Computed values

We ran GGA-PBEsol on the (11-20) facet of Mg₂AsI (P3m1) (8.2 Å film) and found that its valence band maximum below the vacuum level is 4.92 eV.

We ran GGA-PBE on the (100) facet of ZrGeO₄ (I-4m2) (7.7 Å film) and found that its valence band maximum below the vacuum level is 6.59 eV.

We ran rVV10 on the (010) facet of ordered Hf₀.₅Ti₀.₅O₂ (P2₁2₁2) (7.6 Å film) and found that its valence band maximum below the vacuum level is 6.63 eV.

When I substituting for S (site 3 of 4) in a sheet of Mo3S4Se2 (1 in 12) is calculated with DFT-LDA (remark: doubtful), the valence band maximum below the vacuum level is 4.18 eV.

When the (001) facet of Sc₂AlN₃ (I4/mmm) (6.5 Å film) is calculated with DFT-LDA, the valence band maximum below the vacuum level is 3.29 eV.

When the (110) facet of zinc-blende HgSe (F-43m) (8.7 Å film) is calculated with SCAN, the valence band maximum below the vacuum level is 5.50 eV. In the lab, HgSe (F-43m) shows an ionisation energy of 5.8 eV (photoelectric threshold).

When a sheet of SnSSe (Pm) (2 layers) is calculated with PBE+D3, the valence band maximum below the vacuum level is 6.27 eV.

We ran WC on the (100) facet of AlGa₂AsSb₂ (Imm2) (6.4 Å film) and found that its valence band maximum below the vacuum level is 4.64 eV.

We ran WC on the (110) surface of YScN2 (P4/mmm) (11.8 Å film) and found that its valence band maximum below the vacuum level is 2.98 eV.

We ran PBE+D3(BJ) on a sheet of InS (P63/mmc) (1 layer) and found that its valence band maximum below the vacuum level is 6.41 eV.

When the (11-20) facet of w-BN (7.6 Å film) is calculated with GGA-PBE, the valence band maximum below the vacuum level is 6.51 eV.

When the (11-20) facet of CrNaSe₂ (R-3m) (7.4 Å film) is calculated with r²SCAN, the valence band maximum below the vacuum level is 4.60 eV.

When a nanosheet of Sb₂Te₃ (R-3m) (3 layers) is calculated with r2SCAN+D4, the valence band maximum below the vacuum level is 4.57 eV.

When the (11-20) facet of ordered In₀.₈Ga₀.₂As (R3m) (8.5 Å film) is calculated with GGA-PBEsol, the valence band maximum below the vacuum level is 4.94 eV.

We ran GGA-PBE on the (001) facet of CdCs₂F₄ (I4/mmm) (22.3 Å film) and found that its valence band maximum below the vacuum level is 5.50 eV.

We ran PBE0@PBE on a sheet of Sb2STe2 (R3m) (2 layers) (remark: doubtful) and found that its valence band maximum below the vacuum level is 4.60 eV.